r²SCAN+rVV10 gives SiH3(NiPr2) on anatase TiO2(101) with a fluorinated surface of 5.2 terminal F and 5.2 bridging F per nm² (non-dissociative adsorption, θ = 0.86 nm⁻²) (remark: the gap nearly closes, so it's sensitive to the cell and method) a shortest non-bonded adsorbate H to surface F distance of 2.36 Å, a largest Δr(Si–N) upon adsorption of 0.037 Å, a largest Δr(Si–H) upon adsorption of -0.011 Å and a largest change in d(C–C) from the free to the adsorbed molecule of -0.010 Å.